{"formula": "Ba₂GeN₂", "sg": "#64", "xc": "DFT (r2SCAN)", "compression modulus [GPa]": 51}